Simulation summary

When a two-dimensional crystal of MoNbS₃Se (+1% in-plane biaxial strain) is calculated with DFT (PBEsol), the mean distance to the nearest neighbour is 2.437 Å, the height between the outermost atoms is 3.236 Å, the shortest distance from Mo to its first shell of neighbours is 2.404 Å and the longest distance from Mo to its first shell of neighbours is 2.545 Å.

We ran DFT (PBE) on a sheet of PtSe2 (-2% biaxial strain in its plane) and found that its mean distance to the nearest neighbour is 2.514 Å, its height between the outermost atoms is 2.701 Å, its shortest distance from Pt to its first shell of neighbours is 2.514 Å and its longest distance from Pt to its first shell of neighbours is 2.514 Å.

We ran DFT (PBE) on fcc nickel (shear strain of +1.5% between the [110] and [001] directions) and found that its mean distance to the nearest neighbour is 2.473 Å, its shortest distance from Ni to its first shell of neighbours is 2.473 Å and its longest distance from Ni to its first shell of neighbours is 2.500 Å.

We ran DFT (PBEsol) on PdFeMn₂ in P4/mmm, No. 123 (at the lattice parameters of Mn₂FeNi) and found that its mean distance to the nearest neighbour is 2.404 Å and its mean distance from the Pd site to its 8 nearest neighbours is 2.526 Å.

When Ni₃CoTi₂Si₆ in Amm2, No. 38 ([001] axis strained by +3%, remaining dimensions unchanged) is calculated with DFT (PBEsol), the mean distance to the nearest neighbour is 2.357 Å, the shortest distance from Ni to its first shell of neighbours is 2.352 Å and the longest distance from Ni to its first shell of neighbours is 2.491 Å.

We ran DFT (PBE) on Pd₂CaPAs in P4mm, No. 99 (at the lattice parameters of SrPd₂PAs) and found that its mean distance to the nearest neighbour is 2.635 Å and its mean distance from the Ca site to its 16 nearest neighbours is 3.352 Å.

We ran DFT (PBEsol) on AlInPSb in Pmm2, No. 25 ([100] axis strained by +2.25%, remaining dimensions unchanged) and found that its mean distance to the nearest neighbour is 2.544 Å, its shortest distance from Al to its first shell of neighbours is 2.469 Å and its longest distance from Al to its first shell of neighbours is 2.646 Å.

We ran DFT (PBE) on Bi₃Sb₅ in R3m, No. 160 (shear strain of +4.5% between the [0001] and [112̄0] directions) and found that its mean distance to the nearest neighbour is 2.978 Å, its shortest distance from Bi to its first shell of neighbours is 3.008 Å and its longest distance from Bi to its first shell of neighbours is 3.054 Å.

We ran DFT (PBEsol) on tetratantalum hafnium pentacarbide in C2/m, No. 12 (shear strain of +1.5% between the [010] and [001] directions) and found that its mean distance to the nearest neighbour is 2.215 Å, its shortest distance from C to its first shell of neighbours is 2.209 Å and its longest distance from C to its first shell of neighbours is 2.278 Å.

When Zn₂MgO₃ in Imm2, No. 44 ([001] axis strained by +2.4%, remaining dimensions unchanged) is calculated with DFT (PBEsol), the mean distance to the nearest neighbour is 1.985 Å, the shortest distance from O to its first shell of neighbours is 1.978 Å and the longest distance from O to its first shell of neighbours is 1.996 Å.

When a sheet of MnFeF4 is calculated with DFT (PBEsol), the mean distance to the nearest neighbour is 2.082 Å, the height between the outermost atoms is 1.977 Å, the lattice constant a is 3.187 Å, the lattice constant b is 5.612 Å and the mean distance from the F site to its 3 nearest neighbours is 2.099 Å.

We ran DFT (PBEsol) on ZrSi2O6 in C222 (+2.4% biaxial strain in the (001) plane, other dimensions held) and found that its mean distance to the nearest neighbour is 1.677 Å, its shortest distance from O to its first shell of neighbours is 1.641 Å and its longest distance from O to its first shell of neighbours is 1.641 Å.